DFT (PBEsol) gives a Sb dopant on a S site (Sb_S) (site 3 of 3) in monoclinic Rb2Ag4S3 (C2/m) (sublattice concentration 1/12) a ΔE_sub of 1.68 eV.